DFT results

La2AsTe (space group R-3m) / r²SCAN+rVV10 / stiffness matrix element C11: 113 GPa / stiffness matrix element C12: 33.8 GPa / stiffness matrix element C13: 50.8 GPa / stiffness matrix element C33: 95.6 GPa / stiffness matrix element C44: 54.4 GPa / stiffness matrix element C14: 23.0 GPa
MgRhPdCu (space group F-43m) / r²SCAN / stiffness matrix element C11: 173 GPa / stiffness matrix element C12: 139 GPa / stiffness matrix element C44: 91.7 GPa